Computed values

r²SCAN ΔSCF on r²SCAN+rVV10 geometries predicts that a Zn atom (bonded to 2 Cl, and to 2 O of the surface) of intact adsorbed ZnCl2 on bare amorphous InGaZnO4 (coverage 0.86 per nm²) (remark: its lab check passed, but had no case like this; one small patch, and a learned potential made the glass; its calibration, in a metal, may not carry over) has a core-level Zn 2p3/2 binding energy (from the vacuum level of the adsorbate-free surface, calibrated to one measured line) of 1028.38 eV.

r²SCAN ΔSCF on r²SCAN+rVV10 geometries gives a surface Zn atom (bonded to 4 O, and to O of the adsorbate; 1.1 Å below the adsorbate-free surface's top heavy atom) beside the adsorbed product of the step OH* + CF3COOH → O2CCF3* + H2O on (0001)-oriented wurtzite-phase ZnO, surface-hydroxylated to 5.6 bridging OH groups/nm² (adsorbed at a surface density of 0.92 × 10¹⁴ per cm²) (remark: its lab check passed, but had no case like this; the slab has an unscreened polarization field; the slab's own field lowers the top's lines by roughly 0.2 eV against the substrate's; its calibration, in a metal, may not carry over; the product may have lower forms) a core-level Zn 2p3/2 binding energy (from the vacuum level of the adsorbate-free surface, calibrated to one measured line) of 1024.55 eV.